We ran HSE06 on O vacancy with added H near the amorphous Al2O3/amorphous InGaZn4O7 interface (in the amorphous Al2O3, 0.1 Å away from interface 1) (remark: one site in one model; one charge is only metastable; the passivant doesn't stay bonded at the defect; a nearby site is lower; a lower state of another sort isn't counted; includes a wider rearrangement of the stack; its depth differs with its charge; this method missed its lab check) and found that its E_t − E_v (+3/+2), a-InGaZn4O7 is 3.79 eV.